1. MnS$_{6}$Ti$_{2}$ (C2/m): HSE06 hybrid DFT net moment 0.3 μB/atom